Calculated properties

Task: estimate the r2SCAN+rVV10 result for Nb3SeBr3Cl4 (P3m1).
Answer: conduction-band effective mass parallel to the ab plane 5.9 m_0 and electron effective mass me* along the c direction 1.7 m_0

Q: What does r2SCAN+rVV10 give for La3Te4Br (Pnma)?
A: The b-axis electron effective mass is 0.32 m_0, the electron effective mass along a is 0.52 m_0 and the electron effective mass me* along the c direction is 0.80 m_0.

Task: estimate the r²SCAN result for CuGeO3 (P21/c).
Answer: conduction-band effective mass at 5° from the c axis 7.1 m_0, b-axis electron effective mass 7.7 m_0 and effective mass of electrons at an angle of 5° to the normal of the (100) plane 20 m_0

Q: What does r2SCAN+rVV10 give for C5H4ClNO2 (P21/c)?
A: The effective mass of electrons at an angle of 7° to the normal of the (100) plane is 1.1 m_0, the conduction-band effective mass at 7° from the c axis is 1.4 m_0 and the b-axis electron effective mass is 8.7 m_0.

Q: What does r²SCAN give for In2SrSi2O8 (P21/c)?
A: The effective mass of electrons at an angle of 9° to the normal of the (100) plane is 0.49 m_0 and the effective electron mass m*e (⊥ to that direction) is 0.48 m_0.

Task: estimate the r²SCAN result for Nb2Nd4Na2K2O13 (C2/c).
Answer: electron effective mass me* along the c direction 14 m_0 and b-axis electron effective mass 16 m_0

Task: estimate the r²SCAN result for the lithium copper tungsten oxide Li4CuWO6 (C2).
Answer: electron effective mass along a 7.7 m_0 and b-axis electron effective mass 8.6 m_0

Q: What does r²SCAN give for ordered Rb0.5Na0.5RuO4 (P2/c)?
A: The electron effective mass at 6° from [101] is 4.9 m_0, the b-axis electron effective mass is 8.6 m_0 and the electron effective mass at 16° from [10−1] is 16 m_0.